Computed values

crystal; symmetry; system; functional; energy difference ΔE with respect to the unstrained lattice [meV per atom]; average in-plane normal stress (+ tensile, − compressive) [GPa]
trigonal ordered In0.5Ga0.5P; P3m1; (0001) plane strained biaxially by +1.6%; PBEsol; 5.363; 2.389